First-principles data

* CsH2I in Pmmn: HLE16 calculated Eg (direct) 5.815 eV
* SnZnScMg in F-43m, #216: DFT (r2SCAN) average volume per atom 20.3 Å3/atom